Relaxed structures from a DFT study of interstitial B in InAl3As4 (P-43m)

They can include metastable forms and reference structures, such as a clean host or a free molecule. Learned potentials proposed many of the starting structures, and made any amorphous part.

A periodic cell (Al18As24BIn6, charge +3), relaxed in r2SCAN:
49
Lattice="-5.7807 -5.7807 5.7807 -5.7807 5.7807 5.7807 -5.7807 0 -11.5614" pbc="T T T"
As -7.407 1.465 -7.252
Al -8.707 -2.903 -5.906
In -5.789 0.042 -5.823
Al -8.765 2.891 -5.789
As -10.15 1.513 -4.31
As -9.998 -4.175 -4.167
As -7.439 -1.609 -4.171
As -4.358 1.462 -4.208
Al -11.75 -2.902 -2.878
B -8.735 -2.889 -2.895
Al -8.731 0.134 -2.892
Al -11.621 2.884 -2.914
Al -5.842 2.89 -2.871
Al -2.924 -0.001 -2.845
As -7.463 -4.164 -1.628
As -10.007 -1.61 -1.61
As -13.098 1.456 -1.566
As -4.304 -1.499 -1.478
As -7.311 1.517 -1.479
As -10.136 4.213 -1.475
In -11.652 0.038 0.036
In -5.837 -0.017 0.007
In -0.131 -0.036 -0.047
Al -8.69 2.895 0.002
Al -8.743 -2.904 0.128
As -13.096 -1.561 1.465
As -7.335 -1.497 1.528
As -1.56 -1.476 1.546
As -10.045 1.467 1.47
As -4.368 1.515 1.509
As -7.362 4.317 1.497
Al -5.844 -2.886 2.897
Al -14.508 -0.128 2.888
Al -8.692 0.005 2.914
Al -2.997 0.008 2.877
Al -11.48 2.88 2.877
Al -5.85 2.914 2.889
As -10.126 -1.481 4.244
As -7.352 -4.223 4.302
As -4.348 -1.5 4.263
As -7.323 1.516 4.279
As -4.328 4.306 4.281
Al -8.782 -2.883 5.795
In -11.549 -0.03 5.832
In -5.857 -0.025 5.777
Al -8.684 2.904 5.775
As -7.384 -1.506 7.273
As -10.113 1.561 7.27
Al -8.762 -0.002 8.635

A periodic cell (Al18As24BIn6, charge +1), relaxed in r2SCAN:
49
Lattice="-5.7807 -5.7807 5.7807 -5.7807 5.7807 5.7807 -5.7807 0 -11.5614" pbc="T T T"
As -7.322 -1.479 -10
As -10.125 -1.604 -7.204
As -7.605 1.34 -7.119
In -5.674 0.056 -5.861
Al -8.524 -2.856 -5.804
In -11.586 -0.028 -5.742
Al -8.839 2.907 -5.7
In -11.59 -5.645 -5.617
As -7.15 -1.466 -4.334
As -9.805 -4.226 -4.189
As -10.118 1.465 -4.197
Al -8.507 0.055 -2.967
Al -12.529 -2.878 -2.892
B -10.522 -2.888 -2.885
Al -2.886 -0.016 -2.882
Al -11.589 2.901 -2.869
As -9.748 -1.577 -1.585
As -10.004 4.282 -1.569
As -4.265 -1.524 -1.52
As -13.045 1.462 -1.523
As -7.228 1.541 -1.525
In -11.482 -0.125 -0.148
Al -8.489 -2.942 0.039
In -5.778 -0.018 -0.023
Al -8.656 2.892 -0.028
As -13.024 -1.56 1.408
As -10.047 1.455 1.41
As -9.986 -4.26 1.473
As -7.263 -1.466 1.543
As -4.352 1.51 1.541
As -7.299 4.275 1.501
Al -11.538 -2.899 2.817
Al -11.5 2.861 2.838
Al -5.862 -2.894 2.945
Al -14.267 -0.064 2.902
Al -3.069 -0.096 2.909
Al -8.681 0.026 2.877
Al -5.841 2.918 2.94
As -10.109 -1.488 4.194
As -7.343 -4.276 4.329
As -12.953 1.478 4.268
As -7.308 1.497 4.31
As -4.383 4.349 4.367
Al -8.847 -2.913 5.711
In -11.518 -0.031 5.812
Al -8.674 2.908 5.801
As -7.66 -1.331 7.146
As -10.136 1.59 7.303
Al -8.848 0.105 8.728

A periodic cell (Al18As24BIn6, charge -1), relaxed in r2SCAN with forces of up to 0.13 eV/Å left:
49
Lattice="-5.7807 -5.7807 5.7807 -5.7807 5.7807 5.7807 -5.7807 0 -11.5614" pbc="T T T"
As -10.155 -1.653 -7.173
As -7.807 1.305 -7.142
In -5.257 0.807 -6.583
Al -8.514 -2.832 -5.701
In -11.587 -0.024 -5.732
Al -8.877 2.898 -5.701
In -11.577 -5.61 -5.562
As -7.003 -1.323 -4.512
As -10.135 1.465 -4.171
As -9.8 -4.219 -4.13
Al -5.822 -2.872 -3.001
Al -8.481 -0.029 -3.034
Al -5.755 2.85 -2.963
Al -2.923 -0.043 -2.886
Al -12.422 -2.968 -2.82
Al -11.616 2.889 -2.833
B -10.482 -3.308 -2.399
As -9.704 -1.59 -1.591
As -10.014 4.281 -1.582
As -7.22 -4.303 -1.532
As -4.304 -1.542 -1.515
As -13.074 1.458 -1.48
As -7.282 1.54 -1.549
In -11.418 -0.136 -0.195
In -5.818 0.008 -0.046
Al -8.7 2.895 -0.028
Al -8.495 -2.886 0.075
As -12.966 -1.611 1.345
As -10.069 1.455 1.438
As -9.977 -4.26 1.497
As -4.383 1.505 1.527
As -7.308 4.272 1.495
As -7.223 -1.451 1.594
As -1.567 -1.485 1.567
Al -14.258 -0.132 2.815
Al -3.156 -0.143 2.898
Al -8.692 0.021 2.892
Al -5.853 2.919 2.946
Al -5.88 -2.928 2.987
As -10.11 -1.5 4.223
As -7.327 1.501 4.327
As -7.382 -4.311 4.355
As -4.422 4.366 4.383
Al -8.829 -2.895 5.757
In -11.545 -0.002 5.785
Al -8.706 2.907 5.817
As -7.583 -1.379 7.213
As -10.143 1.562 7.327
Al -8.826 0.071 8.746

A periodic cell (Al18As24BIn6, atomic moments summing to 0.4 μB), relaxed in r2SCAN with forces of up to 0.16 eV/Å left:
49
Lattice="-5.7807 -5.7807 5.7807 -5.7807 5.7807 5.7807 -5.7807 0 -11.5614" pbc="T T T"
As -7.332 -1.48 -10
As -10.136 -1.619 -7.188
As -7.643 1.345 -7.169
In -5.699 0.094 -5.915
Al -8.532 -2.889 -5.797
In -11.598 -0.068 -5.694
Al -8.835 2.897 -5.721
In -11.572 -5.625 -5.584
As -7.158 -1.447 -4.354
As -9.773 -4.228 -4.187
As -10.112 1.471 -4.209
Al -8.511 0.068 -2.952
Al -12.434 -2.883 -2.894
B -10.461 -2.889 -2.864
Al -2.898 -0.019 -2.881
Al -11.584 2.896 -2.876
As -9.694 -1.557 -1.589
As -10.004 4.284 -1.572
As -4.283 -1.526 -1.519
As -13.025 1.454 -1.529
As -7.217 1.574 -1.531
In -11.441 -0.146 -0.172
Al -8.509 -2.916 0.036
In -5.804 -0.013 -0.025
Al -8.662 2.901 -0.025
As -13.001 -1.581 1.382
As -10.05 1.459 1.416
As -9.988 -4.27 1.463
As -4.367 1.501 1.54
As -7.295 4.278 1.508
As -7.262 -1.468 1.564
Al -11.522 -2.894 2.804
Al -11.527 2.868 2.825
Al -14.274 -0.082 2.859
Al -3.1 -0.114 2.912
Al -8.673 0.038 2.887
Al -5.874 -2.893 2.966
Al -5.84 2.915 2.953
As -10.102 -1.482 4.194
As -7.356 -4.287 4.343
As -12.976 1.475 4.259
As -7.301 1.492 4.334
As -4.395 4.36 4.375
Al -8.857 -2.91 5.722
In -11.525 -0.018 5.8
Al -8.685 2.908 5.805
As -7.689 -1.351 7.177
As -10.149 1.595 7.315
Al -8.85 0.107 8.737

A periodic cell (Al18As24BIn6, charge +2, atomic moments summing to 0.5 μB), relaxed in r2SCAN:
49
Lattice="-5.7807 -5.7807 5.7807 -5.7807 5.7807 5.7807 -5.7807 0 -11.5614" pbc="T T T"
As -7.279 -1.477 -10.041
As -7.335 1.463 -7.249
Al -8.662 -2.895 -5.886
In -5.75 0.008 -5.791
Al -8.698 2.888 -5.784
As -10.093 1.521 -4.302
As -9.968 -4.193 -4.185
As -7.368 -1.58 -4.194
Al -11.68 -2.902 -2.877
B -8.662 -2.905 -2.894
Al -8.673 0.12 -2.891
Al -11.575 2.891 -2.909
Al -5.782 2.894 -2.871
Al -2.869 0.001 -2.849
As -7.38 -4.194 -1.596
As -9.966 -1.59 -1.596
As -13.053 1.472 -1.553
As -15.823 -1.487 -1.507
As -4.252 -1.499 -1.482
As -7.256 1.52 -1.476
As -10.075 4.217 -1.48
In -11.572 0.006 -0.006
In -5.774 -0.016 0.011
Al -8.648 2.885 0.01
Al -8.688 -2.899 0.108
As -13.039 -1.55 1.469
As -7.28 -1.496 1.527
As -10.015 1.463 1.475
As -4.294 1.514 1.505
As -7.306 4.304 1.503
As -10.076 -4.305 1.563
Al -5.787 -2.896 2.888
Al -14.454 -0.115 2.888
Al -8.647 0.004 2.91
Al -2.919 0.004 2.874
Al -11.452 2.882 2.879
Al -5.785 2.911 2.887
As -4.29 -1.501 4.249
As -7.277 -4.251 4.302
As -10.066 -1.486 4.259
As -7.272 1.518 4.276
Al -8.704 -2.886 5.785
In -11.547 -0.014 5.79
In -5.789 -0.015 5.765
Al -8.645 2.896 5.782
In -5.791 5.769 5.762
As -7.314 -1.495 7.262
As -10.071 1.527 7.263
Al -8.696 -0.001 8.635

A periodic cell (Al18As24BIn6, charge -3), relaxed in r2SCAN with forces of up to 0.14 eV/Å left:
49
Lattice="-5.7807 -5.7807 5.7807 -5.7807 5.7807 5.7807 -5.7807 0 -11.5614" pbc="T T T"
As -10.167 -1.657 -7.134
As -7.811 1.353 -7.108
In -5.236 0.895 -6.71
Al -8.424 -2.809 -5.713
In -11.63 -0.048 -5.675
Al -8.936 2.944 -5.74
In -11.938 -5.158 -5.115
As -6.95 -1.289 -4.492
As -9.577 -4.212 -4.164
As -10.121 1.463 -4.178
Al -12.463 -3.3 -3.188
Al -5.817 -2.877 -2.994
Al -8.482 -0.04 -3.034
Al -2.926 -0.052 -2.941
Al -11.604 2.857 -2.852
B -10.479 -3.277 -2.564
As -9.732 -1.611 -1.624
As -7.263 1.53 -1.557
As -10.017 4.29 -1.59
As -4.286 -1.549 -1.515
As -13.057 1.453 -1.494
In -11.443 -0.17 -0.211
Al -8.487 -2.874 0.046
In -5.783 0.026 -0.033
Al -8.699 2.887 -0.049
As -12.961 -1.645 1.347
As -9.986 -4.271 1.433
As -10.076 1.44 1.418
As -7.298 4.23 1.487
As -1.587 -1.567 1.576
As -7.218 -1.444 1.572
As -4.354 1.494 1.56
Al -11.509 -2.943 2.803
Al -14.197 -0.144 2.826
Al -3.107 -0.16 2.949
Al -8.698 0.009 2.886
Al -5.88 -2.924 2.987
Al -5.8 2.945 3.002
As -10.089 -1.529 4.235
As -7.403 -4.319 4.259
As -12.962 1.459 4.279
As -7.319 1.477 4.312
As -4.581 4.488 4.527
Al -8.748 -2.926 5.794
In -11.516 -0.027 5.808
Al -8.701 2.858 5.823
As -7.639 -1.34 7.274
As -10.153 1.554 7.352
Al -8.899 0.047 8.827

A periodic cell (Al18As24BIn6, charge -2, atomic moments summing to 0.4 μB), relaxed in r2SCAN with forces of up to 0.13 eV/Å left:
49
Lattice="-5.7807 -5.7807 5.7807 -5.7807 5.7807 5.7807 -5.7807 0 -11.5614" pbc="T T T"
As -7.364 -1.523 -9.974
As -10.176 -1.658 -7.141
As -7.808 1.332 -7.136
In -5.244 0.864 -6.653
Al -8.458 -2.809 -5.72
In -11.626 -0.038 -5.691
Al -8.904 2.926 -5.731
In -11.723 -5.374 -5.328
As -6.975 -1.297 -4.5
As -10.124 1.464 -4.183
As -9.624 -4.21 -4.126
Al -12.431 -3.263 -3.142
Al -5.821 -2.875 -3.001
Al -8.486 -0.034 -3.031
Al -5.74 2.835 -2.975
Al -2.928 -0.052 -2.907
Al -11.604 2.869 -2.844
B -10.482 -3.283 -2.501
As -9.73 -1.601 -1.612
As -10.017 4.289 -1.582
As -4.302 -1.547 -1.511
As -13.064 1.455 -1.49
As -7.272 1.535 -1.55
In -11.433 -0.152 -0.206
In -5.795 0.026 -0.03
Al -8.701 2.892 -0.038
Al -8.492 -2.874 0.055
As -12.955 -1.637 1.341
As -10.073 1.448 1.427
As -9.971 -4.266 1.464
As -7.304 4.253 1.493
As -7.222 -1.444 1.582
As -4.369 1.514 1.559
Al -14.203 -0.165 2.834
Al -3.143 -0.156 2.939
Al -8.697 0.018 2.889
Al -5.887 -2.926 2.991
Al -5.832 2.945 2.989
As -10.114 -1.506 4.219
As -7.411 -4.302 4.315
As -12.978 1.468 4.269
As -7.327 1.492 4.324
As -4.523 4.453 4.487
Al -8.81 -2.887 5.769
In -11.529 -0.009 5.806
Al -8.705 2.888 5.824
As -7.622 -1.368 7.251
As -10.145 1.56 7.349
Al -8.867 0.051 8.797

A periodic cell (Al18As24BIn6, charge +3), relaxed in r2SCAN with forces of up to 0.12 eV/Å left:
49
Lattice="-5.7807 -5.7807 5.7807 -5.7807 5.7807 5.7807 -5.7807 0 -11.5614" pbc="T T T"
As -7.344 1.468 -7.325
Al -8.591 -2.841 -5.862
In -5.721 0.049 -5.886
Al -8.728 2.838 -5.837
As -7.21 -1.457 -4.396
As -10.08 1.463 -4.32
As -9.974 -4.193 -4.178
Al -11.789 -2.883 -2.957
Al -8.597 0.016 -3.016
Al -2.914 -0.024 -2.885
Al -11.564 2.845 -2.941
Al -5.804 2.838 -2.894
B -9.107 -3.323 -2.5
As -7.44 -4.199 -1.639
As -9.981 -1.655 -1.635
As -13.078 1.459 -1.576
As -4.295 -1.537 -1.526
As -7.298 1.459 -1.523
As -10.081 4.209 -1.542
Al -8.682 2.852 -0.054
In -11.664 0.029 0.038
In -5.774 -0.015 -0.025
Al -8.664 -2.886 0.169
As -13.056 -1.622 1.424
As -10.072 -4.307 1.518
As -7.259 -1.475 1.529
As -10.044 1.458 1.453
As -4.305 1.504 1.48
As -7.359 4.247 1.487
Al -14.454 -0.205 2.83
Al -11.522 2.942 2.765
Al -5.799 -2.906 2.889
Al -8.673 0.001 2.885
Al -2.946 -0.017 2.854
Al -5.816 2.872 2.861
As -10.096 -1.507 4.208
As -4.281 -1.541 4.249
As -4.288 4.272 4.242
As -7.32 -4.259 4.268
As -7.306 1.502 4.255
In -5.788 -0.016 5.715
Al -8.688 2.868 5.742
In -5.94 5.642 5.675
Al -8.735 -2.895 5.758
In -11.511 -0.133 5.867
As -7.36 -1.462 7.2
As -10.104 1.526 7.248
As -7.331 4.235 7.308
Al -8.727 -0.003 8.62

A periodic cell (Al18As24BIn6, charge +2, atomic moments summing to 0.4 μB), relaxed in r2SCAN with forces of up to 0.11 eV/Å left:
49
Lattice="-5.7807 -5.7807 5.7807 -5.7807 5.7807 5.7807 -5.7807 0 -11.5614" pbc="T T T"
Al -8.632 -0.031 -8.652
As -10.017 -1.572 -7.319
As -7.264 1.481 -7.274
In -11.478 -0.094 -5.8
In -5.785 -0.044 -5.769
Al -8.62 2.868 -5.767
Al -8.663 -2.938 -5.749
In -11.565 5.732 -5.743
As -10.055 -4.311 -4.26
As -7.284 -1.55 -4.261
As -13.047 -1.507 -4.278
As -10.054 1.492 -4.301
As -13.071 4.223 -4.252
Al -11.545 -2.918 -2.884
Al -8.672 -0.035 -2.918
Al -11.556 2.848 -2.89
Al -5.773 2.842 -2.898
Al -5.841 -2.877 -2.773
Al -14.399 -0.027 -2.85
Al -2.968 -0.007 -2.783
As -9.996 -1.558 -1.507
As -15.782 -1.502 -1.45
As -13.02 1.486 -1.459
As -7.283 1.458 -1.531
As -10.07 4.254 -1.516
As -7.303 -4.364 -1.436
As -4.344 -1.502 -1.414
Al -8.67 2.839 -0.108
Al -8.675 -2.958 0.04
In -11.525 -0.099 -0.04
In -5.838 0.022 0.072
As -10.064 -4.332 1.524
As -7.265 -1.588 1.517
As -13.031 -1.507 1.541
As -4.234 1.46 1.517
As -9.992 1.569 1.632
As -7.389 4.134 1.65
B -8.03 2.171 2.26
Al -5.783 -2.963 2.92
Al -8.641 -0.152 2.896
Al -14.457 -0.025 2.9
Al -5.611 2.864 2.925
As -7.365 1.579 4.221
As -7.274 -4.328 4.311
As -10.044 -1.603 4.306
Al -8.626 -2.939 5.814
In -11.513 -0.082 5.779
Al -8.758 2.902 5.852
As -10.066 1.418 7.34

A periodic cell (Al18As24BIn6, atomic moments summing to 0.4 μB), relaxed in r2SCAN with forces of up to 0.17 eV/Å left:
49
Lattice="-5.7807 -5.7807 5.7807 -5.7807 5.7807 5.7807 -5.7807 0 -11.5614" pbc="T T T"
As -7.303 -1.508 -9.996
As -10.119 -1.656 -7.19
As -10.151 4.332 -7.18
As -7.687 1.278 -7.129
In -5.654 0.108 -5.948
Al -8.505 -2.901 -5.789
In -11.568 -0.091 -5.696
Al -8.822 2.878 -5.698
In -11.547 -5.65 -5.584
As -7.106 -1.466 -4.371
As -9.753 -4.246 -4.188
As -10.095 1.446 -4.192
Al -8.468 0.04 -2.971
Al -2.877 -0.049 -2.886
Al -11.567 2.866 -2.859
Al -12.397 -2.984 -2.811
B -10.424 -3.077 -2.684
As -9.666 -1.571 -1.6
As -9.977 4.261 -1.576
As -4.253 -1.558 -1.517
As -13.012 1.43 -1.515
As -7.194 1.545 -1.532
In -11.412 -0.167 -0.174
Al -8.481 -2.932 0.024
In -5.777 -0.042 -0.026
Al -8.636 2.876 -0.026
As -12.964 -1.608 1.385
As -10.019 1.43 1.417
As -9.956 -4.283 1.462
As -4.344 1.475 1.538
As -7.266 4.249 1.51
As -7.226 -1.503 1.568
Al -11.487 -2.92 2.815
Al -11.499 2.842 2.822
Al -3.095 -0.158 2.899
Al -14.248 -0.102 2.85
Al -8.642 0.003 2.888
Al -5.845 -2.941 2.967
Al -5.814 2.884 2.96
As -10.061 -1.512 4.213
As -7.334 -4.324 4.342
As -12.947 1.449 4.255
As -7.277 1.46 4.343
Al -8.805 -2.935 5.743
In -11.502 -0.046 5.797
Al -8.66 2.878 5.813
As -7.595 -1.425 7.224
As -10.112 1.546 7.318
Al -8.806 0.057 8.736

A periodic cell (Al18As24BIn6, charge -2, atomic moments summing to 0.5 μB), relaxed in r2SCAN with forces of up to 0.10 eV/Å left:
49
Lattice="-5.7807 -5.7807 5.7807 -5.7807 5.7807 5.7807 -5.7807 0 -11.5614" pbc="T T T"
As -7.298 1.501 -7.331
Al -8.664 -2.923 -5.843
In -5.808 -0.001 -5.81
Al -8.616 2.939 -5.804
In -11.572 5.726 -5.768
In -11.318 -0.071 -5.654
As -10.063 -4.266 -4.31
As -13.007 -1.531 -4.287
As -7.498 -1.342 -4.347
As -10.008 1.621 -4.219
Al -5.89 -2.74 -3.178
Al -11.662 2.96 -2.968
Al -11.528 -2.874 -2.86
Al -2.886 0.002 -2.92
Al -5.827 2.841 -2.881
Al -8.731 0.09 -2.81
As -7.29 -4.234 -1.608
As -4.408 -1.387 -1.604
As -10.12 4.346 -1.615
As -13.033 1.48 -1.545
As -10.105 -1.432 -1.437
As -7.388 1.59 -1.407
Al -8.699 -2.932 -0.072
In -5.804 0.085 -0.003
Al -8.981 2.92 0.094
In -11.367 0.298 0.183
B -10.44 2.026 1.261
As -7.186 -1.652 1.403
As -10.073 -4.282 1.479
As -12.976 -1.445 1.459
As -7.324 4.237 1.478
As -4.244 1.458 1.558
Al -5.701 -2.99 2.8
Al -2.853 -0.082 2.845
Al -14.445 0.011 2.831
Al -5.76 2.878 2.872
As -9.601 1.414 2.964
Al -8.313 -0.486 3.185
As -7.23 -4.304 4.237
As -4.247 -1.576 4.216
As -6.992 1.344 4.348
As -10.044 -1.754 4.4
Al -8.85 2.672 5.331
In -11.596 -0.043 5.679
Al -8.602 -3.025 5.847
As -7.425 4.175 7.104
As -10.018 1.427 7.158
Al -8.626 0.005 8.615
As -10.025 -1.481 10.019

A periodic cell (Al18As24BIn6, charge +3), relaxed in r2SCAN:
49
Lattice="-5.7807 -5.7807 5.7807 -5.7807 5.7807 5.7807 -5.7807 0 -11.5614" pbc="T T T"
Al -8.626 -0.042 -8.655
As -7.264 1.478 -7.281
Al -8.667 -2.936 -5.755
In -5.793 -0.042 -5.777
Al -8.611 2.861 -5.774
In -11.404 -0.157 -5.693
In -11.554 5.738 -5.741
As -10.048 -4.305 -4.266
As -7.276 -1.557 -4.272
As -13.06 -1.529 -4.265
As -10.026 1.501 -4.28
As -13.061 4.223 -4.269
Al -11.536 -2.93 -2.878
Al -14.402 -0.03 -2.857
Al -8.655 -0.047 -2.91
Al -5.769 2.809 -2.902
Al -11.555 2.85 -2.904
Al -5.835 -2.872 -2.79
Al -2.966 -0.005 -2.788
As -7.309 -4.353 -1.466
As -9.991 -1.557 -1.503
As -7.277 1.445 -1.528
As -13.032 1.502 -1.481
As -10.088 4.274 -1.545
As -15.767 -1.493 -1.44
As -4.35 -1.496 -1.416
Al -8.683 2.869 -0.177
In -11.619 -0.154 -0.106
Al -8.67 -2.955 0.038
In -5.834 0.017 0.077
As -10.054 -4.347 1.505
As -7.266 -1.592 1.516
As -4.223 1.443 1.519
As -13.029 -1.529 1.555
As -9.91 1.558 1.629
As -7.373 4.103 1.625
B -8.263 2.451 2.524
Al -5.789 -2.957 2.921
Al -8.675 -0.23 2.931
Al -14.458 -0.026 2.88
Al -5.56 2.871 2.932
As -4.24 -1.57 4.237
As -7.367 1.557 4.166
As -7.266 -4.341 4.303
As -10.072 -1.651 4.335
In -11.46 0.005 5.72
Al -8.617 -2.966 5.816
Al -8.753 2.912 5.847
As -10.054 1.433 7.341

A periodic cell (Al18As24BIn6, charge +3), relaxed in r2SCAN with forces of up to 0.15 eV/Å left:
49
Lattice="-5.7807 -5.7807 5.7807 -5.7807 5.7807 5.7807 -5.7807 0 -11.5614" pbc="T T T"
As -7.306 1.456 -7.291
Al -8.686 -2.887 -6.003
In -5.672 0.039 -5.884
Al -8.669 2.847 -5.785
As -10.054 1.459 -4.314
As -13.033 4.281 -4.266
As -9.895 -4.19 -4.187
As -7.374 -1.641 -4.213
B -8.245 -3.279 -3.276
Al -2.848 -0.007 -2.893
Al -11.555 2.834 -2.946
Al -5.793 2.85 -2.899
Al -11.613 -2.851 -2.84
Al -8.747 0.023 -2.826
As -7.375 -4.216 -1.647
As -13.06 1.469 -1.573
As -15.77 -1.54 -1.546
As -10.13 -1.476 -1.463
As -4.216 -1.478 -1.485
As -7.266 1.465 -1.514
As -10.079 4.153 -1.487
Al -8.751 -2.84 0.027
In -11.616 0.037 0.027
In -5.771 -0.021 0.002
Al -8.624 2.839 -0.005
As -10.052 -4.316 1.522
As -13.046 -1.568 1.472
As -7.284 -1.532 1.474
As -10.014 1.469 1.481
As -4.272 1.501 1.478
As -7.287 4.281 1.472
Al -5.78 -2.904 2.842
Al -2.898 0.001 2.842
Al -14.462 -0.212 2.887
Al -8.631 -0.015 2.868
Al -11.367 2.89 2.887
Al -5.767 2.876 2.862
As -10.021 -1.548 4.198
As -4.309 -1.48 4.196
As -7.268 1.5 4.244
As -7.255 -4.256 4.266
In -5.832 5.649 5.638
In -5.793 -0.018 5.747
Al -8.615 2.887 5.746
Al -8.671 -2.913 5.77
In -11.396 -0.132 5.836
As -7.281 -1.532 7.248
As -10.028 1.531 7.247
Al -8.659 -0.023 8.612

A periodic cell (Al18As24BIn6, atomic moments summing to 0.4 μB), relaxed in r2SCAN with forces of up to 0.16 eV/Å left:
49
Lattice="-5.7807 -5.7807 5.7807 -5.7807 5.7807 5.7807 -5.7807 0 -11.5614" pbc="T T T"
As -7.334 -1.475 -10.004
As -7.689 1.324 -7.154
In -5.69 0.124 -5.942
Al -8.536 -2.876 -5.798
In -11.598 -0.058 -5.705
Al -8.842 2.907 -5.715
In -11.572 -5.618 -5.585
As -7.145 -1.438 -4.372
As -9.778 -4.213 -4.184
As -10.118 1.477 -4.209
Al -8.503 0.072 -2.971
Al -12.423 -2.931 -2.854
Al -2.903 -0.017 -2.886
Al -11.59 2.899 -2.874
B -10.451 -2.998 -2.732
As -9.688 -1.541 -1.593
As -10.005 4.288 -1.578
As -4.285 -1.521 -1.519
As -13.034 1.462 -1.526
As -7.222 1.575 -1.537
In -11.439 -0.134 -0.179
Al -8.507 -2.909 0.026
In -5.807 -0.006 -0.028
Al -8.665 2.903 -0.03
As -12.993 -1.576 1.376
As -10.049 1.462 1.416
As -9.986 -4.259 1.457
As -4.369 1.51 1.535
As -7.299 4.282 1.503
As -7.257 -1.468 1.563
Al -11.518 -2.891 2.805
Al -14.276 -0.078 2.848
Al -11.528 2.875 2.82
Al -3.118 -0.122 2.9
Al -8.672 0.037 2.883
Al -5.876 -2.907 2.96
Al -5.844 2.921 2.951
As -10.098 -1.477 4.2
As -12.977 1.478 4.248
As -7.36 -4.29 4.341
As -7.304 1.495 4.332
As -4.367 -1.626 4.365
As -4.396 4.364 4.373
Al -8.844 -2.901 5.728
In -11.531 -0.012 5.794
Al -8.687 2.912 5.804
As -7.643 -1.379 7.2
As -10.14 1.584 7.311
Al -8.837 0.096 8.731

A periodic cell (Al18As24BIn6, atomic moments summing to 0.5 μB), relaxed in r2SCAN with forces of up to 0.23 eV/Å left:
49
Lattice="-5.7807 -5.7807 5.7807 -5.7807 5.7807 5.7807 -5.7807 0 -11.5614" pbc="T T T"
As -7.279 1.54 -7.369
Al -8.657 -2.778 -5.899
In -11.554 0.044 -5.782
Al -8.644 2.927 -5.811
In -5.867 0.109 -5.74
As -10.079 -4.096 -4.446
As -10.039 1.57 -4.298
As -7.359 -1.44 -4.249
Al -11.555 -2.822 -2.953
Al -11.564 3.041 -3.02
Al -5.821 -2.866 -2.894
Al -2.914 0.043 -2.89
Al -8.724 0.058 -2.859
B -10.129 4.645 -2.284
As -13.087 1.56 -1.615
As -7.356 -4.246 -1.547
As -15.826 -1.473 -1.513
As -10.1 -1.457 -1.509
As -4.308 -1.47 -1.538
As -7.311 1.553 -1.482
As -10.533 3.621 -0.73
Al -8.701 -2.844 -0.027
In -5.79 0.022 -0.012
In -11.597 0.085 -0.041
Al -8.528 2.749 0.29
As -1.572 -1.437 1.404
As -10.067 -4.227 1.498
As -13.066 -1.455 1.467
As -7.305 -1.482 1.483
As -4.3 1.55 1.49
As -10.068 1.394 1.645
As -7.237 4.34 1.573
Al -14.522 0.157 2.681
Al -5.794 -2.856 2.849
Al -2.916 0.044 2.824
Al -11.595 -2.839 2.888
Al -5.769 2.913 2.926
Al -8.67 -0.061 2.969
As -7.302 -4.229 4.242
As -4.301 -1.423 4.203
As -10.08 -1.526 4.312
As -7.299 1.521 4.28
In -5.787 -5.725 5.738
In -11.607 0.038 5.729
Al -8.718 2.913 5.736
Al -8.674 -2.879 5.784
As -10.095 1.526 7.242
As -7.308 -1.457 7.258
Al -8.707 0.035 8.635

A periodic cell (Al18As24BIn6, charge -2, atomic moments summing to 0.4 μB), relaxed in r2SCAN with forces of up to 0.12 eV/Å left:
49
Lattice="-5.7807 -5.7807 5.7807 -5.7807 5.7807 5.7807 -5.7807 0 -11.5614" pbc="T T T"
As -7.302 -1.483 -9.961
Al -8.594 0.027 -8.373
As -7.138 1.661 -7.26
B -9.483 -1.175 -6.911
Al -8.694 -2.701 -5.798
In -11.21 -0.078 -5.806
In -5.844 -0.033 -5.762
Al -8.608 2.927 -5.758
In -11.554 5.731 -5.731
As -10.03 -4.244 -4.318
As -7.239 -1.534 -4.163
As -9.965 1.586 -4.196
Al -11.527 -2.812 -2.98
Al -14.41 -0.004 -2.89
Al -11.56 2.893 -2.852
Al -5.773 2.858 -2.867
Al -2.975 -0.082 -2.849
Al -8.572 0.063 -2.838
As -10.087 -1.428 -1.604
As -7.315 -4.331 -1.489
As -15.802 -1.5 -1.488
As -13.084 1.535 -1.463
As -10.052 4.279 -1.471
As -4.294 -1.568 -1.412
As -7.185 1.482 -1.381
Al -8.864 -2.955 -0.148
In -11.547 0.029 0.008
Al -8.652 2.885 0.024
In -5.707 -0.096 0.251
As -7.563 -1.624 1.333
As -10.092 -4.329 1.508
As -13.032 -1.482 1.542
As -10.024 1.505 1.55
As -4.166 1.55 1.589
As -7.288 4.253 1.559
Al -6.191 -3.222 2.641
Al -14.482 0.004 2.878
Al -8.597 -0.021 2.917
Al -5.759 2.858 2.94
Al -11.549 2.851 2.968
As -5.085 -1.282 3.226
As -10.025 -1.533 4.245
As -7.41 -4.421 4.35
As -7.205 1.457 4.378
Al -8.663 -2.85 5.807
In -11.561 -0.093 5.763
Al -8.637 2.868 5.85
As -7.215 -1.426 7.201
As -10.089 1.419 7.269
